According to HSE06, silicon-site molybdenum in GeSi3 in P-4m2 (ordered alloy, 1c site with 4 Si nearest neighbors at an average distance of 2.36 Å) has a d_min(Mo–Si), q = 0 of 2.44 Å, a displacement of Mo from the lattice site in charge state 0 of 0.05 Å, a d_min(Mo–Si), q = -1 of 2.40 Å and a displacement of Mo from the lattice site in charge state -1 of 0.05 Å.
At the DD-RSH-CAM level, carbon-site molybdenum in 3C-silicon carbide shows a d_min(Mo–Si), q = +2 of 2.25 Å, a displacement of Mo from the lattice site in charge state +2 of 0.95 Å, a d_min(Mo–Si), q = +1 of 2.22 Å, a displacement of Mo from the lattice site in charge state +1 of 1.01 Å, a d_min(Mo–Si), q = 0 of 2.22 Å and a displacement of Mo from the lattice site in charge state 0 of 1.05 Å.
At the r2SCAN level, interstitial Mo in FeSi-type RuSi in P213 shows a d_min(Mo–Si), q = +3 of 2.26 Å and a d_min(Mo–Si), q = +2 of 2.26 Å.